DFT results

1. hexagonal Cu3Ge2SiY3 (space group No. 189): PBEsol cell volume per atom 18 A^3/atom